crystal & symmetry & case & method & result \\
\hline
orthorhombic SrAuNpTe3 & Cmcm & Np-237 Mossbauer data & r2SCAN+rVV10 & Np IS vs. NpAl2 28 mm/s \\
monoclinic Sc4GaPSe2 & P2/m & - & r²SCAN & 3d orbital population per Sc atom (occupied states) 1.8; occupied Sc 3d band center relative to the Fermi level -2.60 eV; 4s orbital population per Ga atom (occupied states) 1.3; occupied Ga 4s band center relative to the Fermi level -6.18 eV; 4p orbital population per Ga atom (occupied states) 2.6; occupied Ga 4p band center relative to the Fermi level -1.39 eV \\
tetragonal MnTh2N4 & I4/mmm & - & r²SCAN & electron mass m* in the basal (ab) plane 0.29 m0; effective electron mass in the c direction 0.82 m0 \\
tetragonal TaNiRhPt & I-4m2 & - & r²SCAN & average volume per atom 14.2 Å^3/atom \\
Na2PbRhF8 & P2/m & - & r²SCAN & ΔEf -2.39 eV/atom \\
rhombohedral Rb3GeF7 & R-3m & - & r2SCAN shifted to the HSE06 gap & RI (long-wavelength limit) 1.41; high-frequency dielectric constant 1.99; refractive index n (λ = 589 nm) 1.42; long-wavelength birefringence 0.004; Δn(589 nm) 0.005; Abbe number Vd 100 \\
rhombohedral La2SbSe & R-3m & - & r2SCAN+rVV10 & minimum La–Se interatomic distance 3.11 Å; minimum La–Sb interatomic distance 3.20 Å \\
tetragonal Ti2WZn & P4/mmm & - & r²SCAN & density of electronic states at εF 0.83 per eV per atom \\
monoclinic YAg3Sc2Se6 & C2/m & - & r²SCAN & ΔEf -1.29 eV/atom \\
tetragonal Mn3CoAs2 & P-4m2 & - & r²SCAN & main component Vzz of the EFG tensor at Co 7.84 ×10²¹ V/m²; EFG asymmetry parameter η at the Co site 0.00; magnitude of the Co quadrupole coupling constant 79.6 MHz; highest Co NQR frequency 17.1 MHz; main component Vzz of the EFG tensor at As 3.32 ×10²¹ V/m²; EFG asymmetry parameter η at the As site 0.27 \\
monoclinic Tl3Mn2PaTe6 & C2/m & - & r2SCAN+rVV10 & 6s orbital population per Tl atom (occupied states) 1.9; centroid of the occupied Tl 6s PDOS (E_VBM = 0) -5.02 eV; 6p orbital population per Tl atom (occupied states) 1.1; 3d orbital population per Mn atom (occupied states) 5.4; centroid of the occupied Mn 3d PDOS (E_VBM = 0) -3.31 eV; 6d orbital population per Pa atom (occupied states) 2.8 \\
hexagonal Sc6Hf2Zr & P-6m2 & - & r²SCAN & 3d orbital population per Sc atom (occupied states) 1.8; occupied Sc 3d band center relative to the Fermi level -0.91 eV; 5d orbital population per Hf atom (occupied states) 3.1; occupied Hf 5d band center relative to the Fermi level -1.26 eV; 4d orbital population per Zr atom (occupied states) 3.2; occupied Zr 4d band center relative to the Fermi level -1.18 eV \\
orthorhombic Sc2FeSn6 & Cmmm & - & r²SCAN & DOS at EF with SOC 0.36 per eV per atom \\
cubic LaPt4Au & F-43m & Au-197 Mossbauer data & r²SCAN & quadrupole splitting (QS) at the Au site 0.00 mm/s \\
tetragonal NbCo3Ga2 & P4/mmm & - & r²SCAN & 4p orbital population per Ga atom (occupied states) 2.4; occupied Ga 4p band center relative to the Fermi level -4.44 eV \\
monoclinic La2Al2Ge3 & C2/m & - & r²SCAN & average interband ε₂ between 800 and 2500 nm 18 \\
orthorhombic Ti5Bi & Cmmm & - & r²SCAN & d ln M/d ln V 2.55; inverse volume compressibility 100 GPa \\
CaMnAgP & P4/nmm & - & r²SCAN & minimum Mn–P interatomic distance 2.42 Å; minimum Ag–Ag interatomic distance 2.74 Å; minimum Ca–P interatomic distance 3.03 Å \\
hexagonal Hf4SnC2S & P-6m2 & - & r²SCAN & average volume per atom 16.1 Å^3/atom \\
hexagonal Ti4AuC2S & P-6m2 & - & r²SCAN & spectral width of the indefinite-permittivity range 0.00 eV; average interband ε₂ between 800 and 2500 nm 43 \\
orthorhombic Ba6SbSe4 & Cmcm & - & r2SCAN+rVV10 & average Bader volume of Ba 31.4 Å3; average Bader volume of Sb 62.3 Å3; average Bader volume of Se 43.4 Å3 \\
tetragonal RbK2ZnCl5 & I4/mcm & - & r2SCAN+rVV10 & magnitude of the K quadrupole coupling constant 2.47 MHz; highest K NQR frequency 1.24 MHz; main component Vzz of the EFG tensor at Zn -1.61 ×10²¹ V/m²; EFG asymmetry parameter η at the Zn site 0.00; magnitude of the Zn quadrupole coupling constant 4.75 MHz; highest Zn NQR frequency 1.43 MHz \\
triclinic CuP10 & P-1 & - & r2SCAN+rVV10 shifted to the HSE06 gap & n(589 nm) at 13° from the a axis 3.26; refractive index at 589 nm in a direction 37° from the b axis 3.70; index of refraction at 589 nm for light polarized 54° from the c-axis 3.97 \\
tetragonal (NH4)3KCu2Cl8·4H2O & P-4 & - & r2SCAN+U+rVV10 & average volume per atom 11.5 Å^3/atom \\